Calculated properties

Calculations on the reaction GaCH3(g) → GaCH3* (adsorption of a growth species) on H-covered GaN(000-1) (H on three top atoms in four, 1.05 nm² cell) with ωB97M-V//r2SCAN+rVV10 (remark: not checked against measurements) yield an E<sub>ads</sub> (negative for exothermic adsorption) of -1.24 eV.